First-principles data

* HfSSe (P3m1), 2D slab, 1 monolayer: r²SCAN hole conductivity effective mass (directional harmonic mean) 0.223 mₑ
* Ge2Si9Sn (Cm): GGA-PBEsol (remark: doubtful: the gap is so narrow that the bands may be inverted) hole conductivity effective mass (directional harmonic mean) 0.191 mₑ
* As2Cs4PSb3 (Cm): GGA-PBE hole conductivity effective mass (directional harmonic mean) 0.529 mₑ, enthalpy of mixing ΔH_mix from the Cm end members Cs4Sb3P3 and Cs4Sb3As3 1.518 meV per atom
* Ce3O8Zr (Pm-3m): RPBE hole conductivity effective mass (directional harmonic mean) 2.376 mₑ